Computed values

- BaMg₂P₂ [P3̄m1]: HSE06 net magnetic moment 0.00 μB/atom
- Cd5Se4S [P3m1]: r²SCAN+rVV10 net magnetic moment 0.00 μB/atom
- Fe₅CoB₂ [Amm2]: r2SCAN net magnetic moment 1.83 μB/atom
- CeZr7O16 [I-4m2]: r2SCAN net magnetic moment 0.00 μB/atom
- CoAu₃ [P6̄m2]: r2SCAN net magnetic moment 0.00 μB/atom
- MgSn₃Sb₄ [Pm3̄m]: r2SCAN net magnetic moment 0.00 μB/atom
- tritin tetroxide [P2₁/c]: HSEsol net magnetic moment 0.00 μB/atom
- HgZnSi₂As₄ [I4̄2m]: r2SCAN net magnetic moment 0.00 μB/atom